Computed values

| formula | symmetry | theory | result |
|---|---|---|---|
| LiAlF4 | Cmc21 | r2SCAN meta-GGA | density 2.81 g/cm³; energy above competing phases 53 meV/atom; cohesive energy 5.05 eV/atom |
| CuPO2F2 | C2/m | r2SCAN+rVV10 | density 3.19 g/cm³; energy above competing phases 51 meV/atom; cohesive energy 4.58 eV/atom |
| TlB2N2 | Pmc21 | r2SCAN+rVV10 | density 5.66 g/cm³; energy above competing phases 115 meV/atom; cohesive energy 5.92 eV/atom; states at Fermi level 0.17 per eV per atom |
| Hg2As3Br | C2/c | r2SCAN+rVV10 | density 7.68 g/cm³; energy above competing phases -33 meV/atom; cohesive energy 2.23 eV/atom |